DFT results

Co2RhNi [P3m1], on the lattice of RuRhCo2; PBEsol; theoretical energy band gap: 0.00 eV
Ti2NbHfSi4 [Pmmm], at 5 GPa; PBEsol; theoretical energy band gap: 0.00 eV
Pb2SiN2Cl2 [C2/m], at 2 GPa; HSE06; theoretical energy band gap: 3.33 eV
VC [P-6m2], -2% biaxial strain in the (0001) plane; PBE; theoretical energy band gap: 0.00 eV; vs expt.: unstrained VC (NaCl type, Fm-3m): band gap 0 eV (a metal, no gap)